Simulation summary

trigonal LuCuNI (11-20) surface (P3m1), 7.4 Å thin film by PBE+D3(BJ) => E$_{vac}$ − E$_{CBM}$ 2.41 eV
orthorhombic SrHfO$_3$ (001) surface (Pnma), 11.5 Å thin film by LDA => E$_{vac}$ − E$_{CBM}$ 2.40 eV
monoclinic LuNbO$_4$ (001) surface (P2/c), 7.8 Å thin film by GGA-PBE => E$_{vac}$ − E$_{CBM}$ 3.93 eV
tetragonal ordered Mg$_{0.5}$Zn$_{0.5}$O (110) surface (P4/mmm), 8.6 Å thin film by GGA-PBE => E$_{vac}$ − E$_{CBM}$ 3.38 eV
matlockite-type BaFI (P4/nmm), (100) surface, 11.5 Å film by GGA-PBEsol => E$_{vac}$ − E$_{CBM}$ 1.49 eV
monoclinic In$_2$GaAlN$_4$ (010) surface (Cm), 8.4 Å thin film by AM05 => E$_{vac}$ − E$_{CBM}$ 4.34 eV
cuprite Cu$_2$O (111) surface, 9.8 Å thin film by PBE+D3 => E$_{vac}$ − E$_{CBM}$ 4.34 eV [experimental value: Cu2O (cuprite, Pn-3m): electron affinity = 3.1 eV (300 K, approximate)]
trigonal Al$_2$GaAs$_3$ (11-20) surface (P3m1), 4.0 Å thin film by GGA-PBE => E$_{vac}$ − E$_{CBM}$ 3.77 eV
ordered Ga$_{0.4}$Al$_{0.6}$As, slab model of the (100) surface, roughly 8 Å in thickness, corresponding to a {110} face of the cubic parent by vdW-DF => E$_{vac}$ − E$_{CBM}$ 3.91 eV
GeBiSbTe2Se2, sheet by LAK => E$_{vac}$ − E$_{CBM}$ 4.71 eV
monoclinic ordered GeSe$_{0.5}$Te$_{0.5}$ (P2$_1$/m), two-dimensional crystal, number of layers: 2 by LDA (remark: doubtful: the cells may differ in a second way, such as a distortion that only some of them made, so their differences needn't come from the stated change) => E$_{vac}$ − E$_{CBM}$ 4.00 eV
CsSbO2 (C2/c), (001) surface, 9.4 Å film by LAK => E$_{vac}$ − E$_{CBM}$ 1.78 eV
c-Si (111) surface, H-terminated 12.6 Å slab by r²SCAN => E$_{vac}$ − E$_{CBM}$ 3.71 eV
MoTe$_2$, substitutional As impurity at the Te site in a sheet, x_As = 12.5% by r2SCAN+rVV10 (remark: doubtful) => E$_{vac}$ − E$_{CBM}$ 4.91 eV
MoSeTe, two-dimensional crystal by GGA-PBE (remark: doubtful) => E$_{vac}$ − E$_{CBM}$ 4.23 eV
Pb2ZrTiO6 (Amm2), (010) surface, 4.0 Å film by LDA => E$_{vac}$ − E$_{CBM}$ 4.07 eV
CuPt-ordered Ga2AsSb (R3m), (11-20) surface, 4.2 Å film by LDA => E$_{vac}$ − E$_{CBM}$ 4.08 eV
monoclinic ordered HfS$_{0.5}$Se$_{1.5}$ (C2/m), two-dimensional crystal, thickness 1 layer by PBE+D3(BJ) => E$_{vac}$ − E$_{CBM}$ 5.05 eV
trigonal WSSe (P-3m1), two-dimensional crystal, number of layers: 3 by HSE06@PBE (remark: doubtful) => E$_{vac}$ − E$_{CBM}$ 3.98 eV
Tl5InI6, sheet by LDA (remark: doubtful) => E$_{vac}$ − E$_{CBM}$ 2.74 eV
MgO (Fm-3m), (110) surface, 4.5 Å film by LDA => E$_{vac}$ − E$_{CBM}$ 3.09 eV [experimental value: MgO (Fm-3m): electron affinity = 1 eV]
zinc-blende GaN (110) surface (F-43m), 8.1 Å thin film by GGA-PBE => E$_{vac}$ − E$_{CBM}$ 4.14 eV [experimental value: GaN (P63mc): electron affinity = 4.1 eV]
rhombohedral Pb$_5$SSe$_2$Te$_2$ (010) surface (R3m), 6.6 Å thin film by LDA => E$_{vac}$ − E$_{CBM}$ 4.33 eV
GeSb2Te4 (R3m), sheet, 1 layer by rev-vdW-DF2 (remark: doubtful) => E$_{vac}$ − E$_{CBM}$ 4.37 eV